{"formula": "isolated slab with 6 metal-atom layers built from bulk ferroelectric Pca21 ZrO2 in the (010) orientation", "case": "polarization along c, NH3 adsorbed on both sides, 2 per side per 27 Å² surface cell", "xc": "r2SCAN+rVV10", "remark": "not checked against measurements", "surface stress along the cell's 5.08 Å edge (positive if tensile) [N/m]": -0.37, "surface stress perpendicular to the cell's 5.08 Å edge (positive if tensile) [N/m]": -0.88, "magnitude of the shear surface stress along the cell's 5.08 Å edge [N/m]": 0.00}